DFT results

According to r2SCAN+rVV10, CsCdNpTe3 [Cmcm] has a principal EFG component V_zz at the Cs site of 2.08 ×10²¹ V/m², a cesium electric field gradient (EFG) asymmetry parameter of 0.44, an abs(C_Q) for Cs of 0.173 MHz, a Cs NQR frequency ν_NQR (highest line) of 0.036 MHz, a principal EFG component V_zz at the Cd site of -5.65 ×10²¹ V/m² and a cadmium electric field gradient (EFG) asymmetry parameter of 0.30.
According to r2SCAN+rVV10, CuInSiTe4 [I-4] has a stiffness coefficient c16 of -1.0 GPa.
At the DFT-r2SCAN level, SrTiTeO6 [P312] shows an ab-plane hole mass of 9.6 mₑ and a hole mass parallel to the c-axis of 4.1 mₑ.
At the DFT-r2SCAN level, the 119Sn Mössbauer parameters of Bi2FeSnO6 [P21/c] shows a δ(Sn) relative to CaSnO3 or SnO2 of 0.25 mm/s, an electric quadrupole splitting at the tin nucleus of -0.28 mm/s, a principal EFG component V_zz at the Sn site of 3.24 ×10²¹ V/m² and a tin electric field gradient (EFG) asymmetry parameter of 0.49.
At the DFT-r2SCAN level, C49 HfGe2 shows a reflectivity (450 nm) of 53 %, a reflectivity (550 nm) of 56 %, a reflectivity (633 nm) of 57 % and a reflectivity (650 nm) of 58 %.
At the DFT-r2SCAN level, SrPd2GaSn [P4/nmm] shows a stiffness coefficient c11 of 123 GPa, a stiffness coefficient c12 of 45.2 GPa, a stiffness coefficient c13 of 78.7 GPa, a stiffness coefficient c33 of 98.4 GPa and a stiffness coefficient c66 of 7.9 GPa.
At the r2SCAN+U shifted to the HSE06 gap level, Sr2Pb2CuFeO6 [Pmc21] shows an index of refraction along a at a wavelength of 589 nm of 2.55, an index of refraction along b at a wavelength of 589 nm of 2.42 and an index of refraction for c-polarized light (589 nm) of 2.44.
According to r2SCAN+U, CaMn2O4 [Pnma] has a theoretical direct gap E_g^dir of 0.28 eV.
At the DFT-r2SCAN level, Cu3MnTe2S2 [Cmm2] shows a bulk modulus B of 36 GPa.
According to DFT-HSE06, LaCo2PaO6 [R-3] has a theoretical direct gap E_g^dir of 4.04 eV and a theoretical E_g (with SOC) of 3.96 eV.
According to r2SCAN+rVV10 shifted to the HSE06 gap, KLiSr2Cl6 [R3] has a refractive index for 589 nm light polarised normal to the c axis of 1.64 and an index of refraction for c-polarized light (589 nm) of 1.63.
At the DFT-r2SCAN level, CaC4O4 [I41/amd] shows an abs(C_Q) for O of 7.09 MHz and an O NQR frequency ν_NQR (highest line) of 1.97 MHz.
According to DFT-r2SCAN, Rh6AuIn5 [Cmmm] has an interband contribution to ε_2 at 0.5 eV of 37, an interband contribution to ε_2 at 0.75 eV of 27, an interband contribution to ε_2 at 1 eV of 27, an interband contribution to ε_2 at 1.25 eV of 25, an interband contribution to ε_2 at 1.5 eV of 23 and an interband contribution to ε_2 at 2 eV of 21.
According to DFT-r2SCAN, La3PdAl3Ge2 [P-62m] has a principal EFG component V_zz at the La site of 4.01 ×10²¹ V/m², a lanthanum electric field gradient (EFG) asymmetry parameter of 0.45, an abs(C_Q) for La of 20.0 MHz, a La NQR frequency ν_NQR (highest line) of 4.19 MHz, a principal EFG component V_zz at the Pd site of -0.43 ×10²¹ V/m² and a palladium electric field gradient (EFG) asymmetry parameter of 0.00.
At the DFT-r2SCAN level, Ac6CmO12 [R-3] shows an average electron effective mass of 3.90 mₑ.
According to DFT-r2SCAN, SrCuAs2O7 [P21/c] has an electron DOS mass m_de of 17 mₑ, an effective DOS N_c (T = 300 K) of 1.7e+21 cm^-3, an energy separation to the next conduction band of the same spin of 0.00 eV, a m_h* of 9.0 mₑ, a m*_DOS,h of 8.1 mₑ and an effective density of states in the valence band at 300 K of 5.8e+20 cm^-3.
According to DFT-r2SCAN, Sr2AuZn3 [Fmmm] has an elastic shear modulus of 16.0 GPa, a Young's modulus of 42.9 GPa, a lateral contraction ratio ν of 0.34, a crystal density of 6.28 g/cm³, a B of 41.6 GPa and a universal anisotropy index (5G_V/G_R + K_V/K_R − 6) of 0.28.
At the r2SCAN+rVV10 level, CeAmPo6 [Amm2] shows a theoretical E_g (with SOC) of 0.00 eV.
According to DFT-r2SCAN, Bi2ScIrO8 [Cmmm] has a number of electrons in occupied 5d states per Ir atom of 6.4, an occupied Ir 5d band center relative to the Fermi level of -4.25 eV, a number of electrons in occupied 2p states per O atom of 4.9 and an occupied O 2p band center relative to the Fermi level of -3.91 eV.
At the DFT-r2SCAN level, Pd2PtAg2 [R-3m] shows a mean Bader charge on palladium atoms of -0.01 e, a mean Bader charge on platinum atoms of -0.10 e and a mean Bader charge on silver atoms of 0.06 e.
At the DFT-r2SCAN level, YAu4Ge2 [Cmmm] shows an absorption cross section per unit volume of a small sphere in water from 400 to 700 nm of 18 μm²/μm³ and an absorption cross section per unit volume of a small sphere in water from 700 to 1350 nm of 5.5 μm²/μm³.
According to DFT-r2SCAN, Pr2Tl [Pmmn] (remark: 4f moments left out) has a d ln M/d ln V of 0.46 and a B of 47.2 GPa.
According to DFT-HSE06, Tl3Dy2ErTe6 [C2/m] (remark: 4f levels left out) has a theoretical VBM–CBM gap of 0.9 eV.
According to DFT-r2SCAN, Ca2LaSbO6 [Pc] has a bulk modulus B of 135 GPa.
According to DFT-r2SCAN, La3IrPd [C2/m] has a number of electrons in occupied 4d states per Pd atom of 9.2 and an occupied Pd 4d band center relative to the Fermi level of -3.63 eV.
At the r2SCAN+rVV10 level, BaSr2In2As4 [C2/m] shows a hole effective mass at 27° from the normal to the ab plane of 0.27 mₑ, a hole effective mass m_h* at 6° to the [10−1] axis of 0.54 mₑ and a hole mass along the b-axis of 0.61 mₑ.
At the DFT-r2SCAN level, YIrGa2 [Cmcm] shows an elastic shear modulus of 37.7 GPa, a Young's modulus of 101 GPa, a lateral contraction ratio ν of 0.34, a crystal density of 9.56 g/cm³, a B of 96.3 GPa and a universal anisotropy index (5G_V/G_R + K_V/K_R − 6) of 2.7.
According to DFT-r2SCAN, Fe3Co5 [R-3m] has an interband contribution to ε_2 at 0.5 eV of 22, an interband contribution to ε_2 at 0.75 eV of 18, an interband contribution to ε_2 at 1 eV of 15, an interband contribution to ε_2 at 1.25 eV of 10, an interband contribution to ε_2 at 1.5 eV of 14 and an interband contribution to ε_2 at 2 eV of 16.
At the DFT-r2SCAN level, Ca2PbTeO6 [R3] shows an E_f of -2.1 eV atom⁻¹.
At the DFT-r2SCAN level, CaMg12 [I4/mmm] shows a g(E_F) of 0.33 per eV per atom.
At the DFT-HSE06 level, K5Pb3As3 [Pnma] shows a theoretical VBM–CBM gap of 1.2 eV.
According to r2SCAN+rVV10, C14H8CdN4O4 [P21/c] has a principal EFG component V_zz at the Cd site of -8.93 ×10²¹ V/m² and a cadmium electric field gradient (EFG) asymmetry parameter of 0.93.